Computed values

Hf5Si3 (P63/mcm), r²SCAN geometry by PBEsol + Boltzmann transport with a constant mean free path (remark: not checked against measurements) => transverse orbital magnetoresistance Δρ/ρ (averaged over three axes, with field times mean free path at 100 T nm) 2.4 %, transverse orbital magnetoresistance Δρ/ρ (averaged over three axes, with field times mean free path at 1000 T nm) 42 %, longitudinal orbital magnetoresistance Δρ/ρ (averaged over three axes, with field times mean free path at 100 T nm) 1.1 %, longitudinal orbital magnetoresistance Δρ/ρ (averaged over three axes, with field times mean free path at 1000 T nm) 14 %
gas-phase dissociative ionization e⁻ + Zr(MeCp)2(OMe) → Zr(MeCp)(OMe)⁺ + MeCp + 2 e⁻ by B2GP-PLYP-D3(BJ)//ωB97X-D3(BJ) (remark: not checked against measurements) => thermochemical threshold energy at 0 K 10.17 eV
W at a Σ = 13 (431)[-111] symmetric tilt GB in body-centred cubic Mo, solute coverage of one atom per 1.01 nm² by r²SCAN (remark: this method missed its lab check) => segregation energy from a substitutional site in bulk Mo (negative if bound) (most stable site) 0.02 eV
dissociation of adsorbed AlH(CH3)Cl into adsorbed Al(CH3)Cl and H on the Al/Sc-terminated Al3Sc(111) surface by harmonic transition-state theory on rev-vdW-DF2 (remark: this method missed its lab check on barriers) => log10 of the forward rate constant in s⁻¹ (200 °C) 13.0, log10 of the forward rate constant in s⁻¹ (300 °C) 13.1, log10 of the forward rate constant in s⁻¹ (400 °C) 13.0, log10 of the backward rate constant in s⁻¹ (300 °C, per site at unit coverages) 9.3, log10 of the reaction probability per collision from the gas (300 °C) 0.0